Computed values

According to r2SCAN + a Boltzmann size-effect model, LiRh3 (Imm2) ((110) surface orientation, in-plane transport direction orthogonal to [001], no grain boundaries, purely diffuse surface scattering) (remark: not checked against measurements; its bulk resistivity comes from a calculation that missed its lab check) has a square-wire resistivity at 295 K and 5 nm linewidth of 35.5 micro-ohm cm, a square-wire resistivity at 295 K and 10 nm linewidth of 26.4 micro-ohm cm and a square-wire resistivity at 295 K and 20 nm linewidth of 21.8 micro-ohm cm. According to r2SCAN + a Boltzmann size-effect model, CaAg2 (Imma) ((100) surface orientation, in-plane transport direction orthogonal to [010], no grain boundaries, purely diffuse surface scattering) (remark: not checked against measurements; its bulk resistivity comes from a calculation that missed its lab check) has a square-wire resistivity at 295 K and 5 nm linewidth of 37.7 micro-ohm cm, a square-wire resistivity at 295 K and 10 nm linewidth of 23.1 micro-ohm cm and a square-wire resistivity at 295 K and 20 nm linewidth of 15.5 micro-ohm cm. According to PBEsol + a Boltzmann size-effect model, MoCo2B4 (Immm) (orientation-averaged, single crystal, diffuse surface scattering (p = 0)) (remark: not checked against measurements; its bulk resistivity comes from a calculation that missed its lab check) has a square-wire resistivity at 295 K and 5 nm linewidth of 42.9 micro-ohm cm, a square-wire resistivity at 295 K and 10 nm linewidth of 27.0 micro-ohm cm, a square-wire resistivity at 295 K and 20 nm linewidth of 18.8 micro-ohm cm and a square-wire resistivity at 295 K and 50 nm linewidth of 13.9 micro-ohm cm.